Bi6SbAs3Se4 in P1
functional: PET-MAD-S 1.6 (machine-learned potential)
volume: 30 Å³ per atom

RuCo2PtAl4 in R-3m
functional: DFT-PBEsol
volume: 12 Å³ per atom